Calculated properties

Pb4SnSTe4 [I4/mmm] (-1.6% uniaxial strain along [001]) was studied in LDA, where its volume equals 30.8 Å3/atom. ZnHg3STe3 [R3m, #160] was studied in HSE, where its single-crystal elastic constant C33 equals 77.75 GPa, its single-crystal elastic constant C44 equals 12.96 GPa, its isotropic Poisson ratio (VRH) equals 0.335, its polycrystalline longitudinal elastic wave velocity vl equals 3.051 km s⁻¹, its S-wave velocity of the polycrystalline material equals 1.519 km s⁻¹ and its Debye temperature derived from elastic moduli equals 161.3 K. Within optB86b-vdW, NiLi4N2 [Immm, #71] (remark: not the ground state; doubtful: it includes the strain energy of another functional's geometry) is found to have an E_form of -0.37 eV atom⁻¹. Within GGA-PBEsol, HfLu2MgO6 [R3, #146] is found to have an energy at which optical absorption first reaches 10 per micrometre of 5.067 eV, a reflectivity at 589 nm of 13.41 %, a real refractive index (589 nm) of 2.156, an absorption index k at 589 nm of 0.000, a real refractive index (193 nm) of 2.408 and an absorption index k at 193 nm of 0.910. Within TASK, AsS [Cmc21, #36] (external pressure of 4.5 GPa) is found to have a density of states within about 0.4 eV of the Fermi energy of 0.286 states/eV per atom. Within GGA-PBEsol, AlAg4Mg3 [I4/mmm, #139] is found to have a min. optical phonon freq. at Γ (imag. as negative) of 57.94 cm⁻¹. IrLaSbO6 [P312, #149] was studied in LDA, where its magnetic moment per atom equals 0.09 μB/atom. CuTi4Te8 [F-43m, #216] was studied in HSE, where its E_form equals -0.74 eV atom⁻¹. Within PBEsol+DMFT, La2Ni4Al3Si [P-4m2] is found to have a theoretical E_gap of 0.00 eV. Within TM, BaCrO4 [I41/a] (-0.5% uniaxial strain along [100]) is found to have an electron effective mass m* of 3.45 m_0. Pb3S2Te [P-3m1, #164] (33% unlike-species pairs, P3m1 ordering) was studied in HSE, where its volume equals 29.0 Å3/atom. Within GGA-PBEsol, TiNb2Pt4Al [R-3m] (on the lattice of TiNb2Ru4Al) is found to have a density of states within about 0.2 eV of the Fermi energy of 0.717 states/eV per atom, a single-crystal elastic constant C11 of 436.3 GPa, a single-crystal elastic constant C12 of 331.6 GPa, a single-crystal elastic constant C13 of 179.2 GPa, a single-crystal elastic constant C33 of 511.9 GPa and a single-crystal elastic constant C44 of 51.56 GPa. Within CHGNet 0.3.0 (machine-learned potential), NaRuBiSbO6 [R3] (+2.4% biaxial strain in the (0001) plane, other dimensions held) is found to have a strain energy of 9.254 meV/atom and a ⟨σ∥⟩ (tension positive) of 4.265 GPa. Ga5NiLu [P4/mmm, #123] was studied in HSE, where its density of states within about 0.2 eV of the Fermi energy equals 0.337 states/eV per atom. Al5Ni3IrRu [P-1, #2] (33% unlike-species pairs, P-1 ordering) was studied in PET-OMat-S (machine-learned potential), where its energy difference ΔE with respect to the Cm ordered configuration equals 1.786 meV/atom. Within PET-MAD-S 1.6 (machine-learned potential), Cd2Pd5Mg [I4/mmm, #139] is found to have a volume of 16.1 Å3/atom. VSn2 [I4/mcm] was studied in SevenNet-l3i5 (machine-learned potential), where its total energy with respect to the P6422 structure equals -269.1 meV/atom. C10ZnMn2O10 [P-1, #2] was studied in SCAN, where its theoretical E_gap equals 3.43 eV. SrRuO3 [I4/mcm] was studied in r²SCAN-L, where its density of states within about 0.2 eV of the Fermi energy equals 0.288 states/eV per atom, its degree of spin polarisation around EF equals -77.05 % and its maximum spin magnetic moment on a single atom equals 1.380 μ_B. In experiments on SrRuO3 (perovskite, Pnma), the ordered moment is 1.4 μB (for Ru, neutron diffraction). VMoReSe5Te [Cm, #8] (shear strain of +1.8% between the [010] and [100] directions) was studied in HSE06+D3 (remark: doubtful: the k-points may have missed a band edge, or a crossing of bands), where its theoretical E_gap equals 1.23 eV. Within SevenNet-0 (machine-learned potential), LiSeO2F [P21/m, #11] (remark: doubtful: it relaxed to a cell whose proportions differ from the given one's by over 8%) is found to have a min. optical phonon freq. at Γ (imag. as negative) of 59.39 cm⁻¹. Within TASK, PdS2Br6 [P-1] (at 4 GPa) is found to have an electron effective mass m* of 0.54 m_0. Within optB86b-vdW, C20H16Br2 [P-1] (at 4.5 GPa) is found to have a theoretical E_gap of 2.84 eV. Within HSE12s, MnTaSe5 [P21/m, #11] (uniaxial strain ∥ [010]: +1.5%) (remark: not the ground state) is found to have a theoretical E_gap of 0.00 eV.